First-principles data

PBE0-D3(BJ) predicts that gaseous InMe3(PH3) has a dipole moment of 2.95 D, a HOMO energy of -6.65 eV, a calculated HOMO-LUMO gap of 6.05 eV, a zero-point energy of 344.9 kJ/mol, a standard entropy at 298 K of 458 J/(mol K) and a harmonic wavenumber of the strongest infrared band of 704 cm-1.
rev-vdW-DF2 predicts that gaseous C2H10BN (SMILES [BH3-][NH+](C)C) (from the crystal with space group P21/c, 4 formula units per primitive cell) has a dipole moment of 5.14 D, a lowest harmonic wavenumber of 181 cm-1 and a mean B-N bond length of 1.632 Å.
ωB97M-V without VV10//ωB97X-D3(BJ) predicts that gaseous CuH(vtms) (name: hydrido(vinyltrimethylsilane)copper) has a dipole moment of 4.41 D.
PBE0-D3(BJ) gives gaseous Ga(NMe2)3 a dipole moment of 0.00 D, a HOMO energy of -5.77 eV, a calculated HOMO-LUMO gap of 5.49 eV, a zero-point energy of 645.0 kJ/mol, a standard entropy at 298 K of 504 J/(mol K) and a harmonic wavenumber of the strongest infrared band of 2963 cm-1.
ωB97M-V without VV10//ωB97X-D3(BJ) predicts that gaseous Rh(C5Me5)(CO) (name: carbonyl(pentamethylcyclopentadienyl)rhodium) (remark: a ground state's spin is unsure) has a dipole moment of 3.10 D.
scalar-relativistic r2SCAN gives the isolated neutral Rh–Au diatomic system (lowest state identified, negative values mean the gold end is negative) a dipole moment (0.4 Å apart) of 0.14 D, a dipole moment (0.45 Å apart) of -1.08 D, a dipole moment (0.5 Å apart) of -3.81 D, a dipole moment (0.6 Å apart) of -2.70 D, a dipole moment (0.7 Å apart) of -2.92 D and a dipole moment (0.8 Å apart) of -1.15 D.
PBE0-D3(BJ) gives gaseous Hf(CF3)(OMe)3 a dipole moment of 5.08 D, a HOMO energy of -7.83 eV, a calculated HOMO-LUMO gap of 7.30 eV, a zero-point energy of 360.4 kJ/mol, a standard entropy at 298 K of 558 J/(mol K) and a harmonic wavenumber of the strongest infrared band of 1218 cm-1.
PBE0-D3(BJ) predicts that gaseous BH2(OEt) has a dipole moment of 1.76 D, a HOMO energy of -8.53 eV, a calculated HOMO-LUMO gap of 8.07 eV, a zero-point energy of 242.4 kJ/mol, a standard entropy at 298 K of 303 J/(mol K) and a harmonic wavenumber of the strongest infrared band of 2645 cm-1.
ωB97M-V without VV10//ωB97X-D3(BJ) predicts that gaseous Mo(CO)(NO) (name: carbonyl(nitrosyl)molybdenum) (remark: a ground state's spin is unsure) has a dipole moment of 5.94 D.
ωB97X-D3(BJ) gives gaseous CH3N(CH3)Si(CH3)2SiH3 a dipole moment of 1.20 D.
rev-vdW-DF2 predicts that gaseous ZnC12H24N2S4, the monomer of Zn2(C6H12NS2)4 (C6H12NS2 has SMILES CCN(C(=S)[S-])C(C)C) (from the crystal with space group P21/c, 2 formula units per primitive cell) has a dipole moment of 0.15 D and a lowest harmonic wavenumber of 15 cm-1.
PBE0-D3(BJ) gives gaseous Hf(iBu)(OMe)3 a dipole moment of 1.66 D, a HOMO energy of -6.62 eV, a calculated HOMO-LUMO gap of 6.31 eV, a zero-point energy of 641.3 kJ/mol, a standard entropy at 298 K of 591 J/(mol K) and a harmonic wavenumber of the strongest infrared band of 1224 cm-1.
ωB97X-D3(BJ) gives gaseous Ir(OOH)(CO)2 a dipole moment of 2.22 D.
ωB97M-V without VV10//ωB97X-D3(BJ) gives gaseous GaMe2(OMe) (name: methoxodimethylgallium) a dipole moment of 1.66 D.
scalar-relativistic r2SCAN predicts that the isolated neutral Ar–Ba diatomic system (lowest state identified, negative values mean the barium end is negative) has a dipole moment (0.6 Å apart) of -3.16 D, a dipole moment (0.7 Å apart) of -0.66 D, a dipole moment (0.8 Å apart) of 0.72 D, a dipole moment (0.9 Å apart) of 0.73 D, a dipole moment (1 Å apart) of 1.90 D and a dipole moment (1.1 Å apart) of 2.48 D.
PBE0-D3(BJ) gives gaseous Sc(OH)3 a dipole moment of 0.00 D, a HOMO energy of -8.27 eV, a calculated HOMO-LUMO gap of 6.87 eV, a zero-point energy of 98.0 kJ/mol, a standard entropy at 298 K of 341 J/(mol K) and a harmonic wavenumber of the strongest infrared band of 732 cm-1.
ωB97X-D3(BJ) gives gaseous Hf(N(SiH3)2)(MeCp)2(CH3) a dipole moment of 2.67 D.
scalar-relativistic r2SCAN gives the isolated neutral Pd–Ba diatomic system (lowest state identified, negative values mean the barium end is negative) a dipole moment (0.35 Å apart) of 0.65 D, a dipole moment (0.4 Å apart) of 1.47 D, a dipole moment (0.45 Å apart) of 3.49 D, a dipole moment (0.5 Å apart) of 0.84 D, a dipole moment (0.6 Å apart) of -1.65 D and a dipole moment (0.7 Å apart) of 2.25 D.
ωB97M-V without VV10//ωB97X-D3(BJ) gives gaseous TiOF (name: fluorooxotitanium) a dipole moment of 4.55 D.
PBE0-D3(BJ) predicts that gaseous LaCp2F has a dipole moment of 1.33 D, a HOMO energy of -6.60 eV, a calculated HOMO-LUMO gap of 5.15 eV, a zero-point energy of 440.9 kJ/mol, a standard entropy at 298 K of 473 J/(mol K) and a harmonic wavenumber of the strongest infrared band of 786 cm-1.
ωB97M-V without VV10//ωB97X-D3(BJ) gives gaseous pyridine a dipole moment of 2.26 D and a mean static electronic polarizability of 9.42 Å³.
scalar-relativistic r2SCAN gives the isolated neutral Zn–Xe diatomic system (lowest state identified, negative values mean the xenon end is negative) a dipole moment (2.2 Å apart) of 3.98 D, a dipole moment (2.4 Å apart) of 3.25 D, a dipole moment (2.6 Å apart) of 2.55 D, a dipole moment (2.8 Å apart) of 1.92 D, a dipole moment (3 Å apart) of 1.41 D and a dipole moment (3.25 Å apart) of 0.91 D.
ωB97M-V without VV10//ωB97X-D3(BJ) predicts that gaseous TiF3(NH3) (name: amminetrifluorotitanium) has a dipole moment of 5.06 D.
ωB97M-V without VV10//ωB97X-D3(BJ) gives gaseous GaCl(OH) (name: chloro(hydroxo)gallium) a dipole moment of 3.06 D.
ωB97M-V without VV10//ωB97X-D3(BJ) predicts that gaseous BCl(NMe2) (name: chloro(dimethylamido)boron) has a dipole moment of 2.90 D.
scalar-relativistic r2SCAN predicts that the isolated neutral Y–Rh diatomic system (lowest state identified, negative values mean the rhodium end is negative) has a dipole moment (0.7 Å apart) of -4.40 D, a dipole moment (0.8 Å apart) of -2.70 D, a dipole moment (0.9 Å apart) of -2.80 D, a dipole moment (1 Å apart) of -3.32 D, a dipole moment (1.1 Å apart) of -3.68 D and a dipole moment (1.2 Å apart) of -3.77 D.
ωB97X-D3(BJ) gives gaseous Hf(OSi(NH2)3)Cp2Cl a dipole moment of 2.54 D.
ωB97M-V without VV10//ωB97X-D3(BJ) gives gaseous HfH3(SH) (name: trihydrido(sulfanyl)hafnium) a dipole moment of 0.62 D.
scalar-relativistic r2SCAN predicts that the isolated neutral In–Ta diatomic system (lowest state identified, negative values mean the tantalum end is negative) has a dipole moment (0.9 Å apart) of 3.31 D, a dipole moment (1 Å apart) of 0.58 D, a dipole moment (1.1 Å apart) of 1.09 D, a dipole moment (1.2 Å apart) of 3.44 D, a dipole moment (1.3 Å apart) of 3.38 D and a dipole moment (1.4 Å apart) of 3.12 D.
PBE0-D3(BJ) gives gaseous Zr(SiCl3)(NMe2)3 a dipole moment of 6.51 D, a HOMO energy of -6.64 eV, a calculated HOMO-LUMO gap of 5.66 eV, a zero-point energy of 658.5 kJ/mol, a standard entropy at 298 K of 656 J/(mol K) and a harmonic wavenumber of the strongest infrared band of 2990 cm-1.
ωB97X-D3(BJ) gives gaseous Al(CH3O)(CH3)2 a dipole moment of 1.07 D.
PBE0-D3(BJ) gives gaseous GaH3(NCMe) (NCMe: acetonitrile) a dipole moment of 7.47 D, a HOMO energy of -7.30 eV, a calculated HOMO-LUMO gap of 6.55 eV, a zero-point energy of 176.1 kJ/mol, a standard entropy at 298 K of 343 J/(mol K) and a harmonic wavenumber of the strongest infrared band of 1934 cm-1.